Simulation summary

compound; method; remark; reaction energy (each species adsorbed separately) [eV]
loss of one H from AlH₃(N(CH₃)₃)* to form AlH₂(N(CH₃)₃)* and H* on copper (111); optB88-vdW//rev-vdW-DF2; this method puts whole depositions too far uphill; -0.09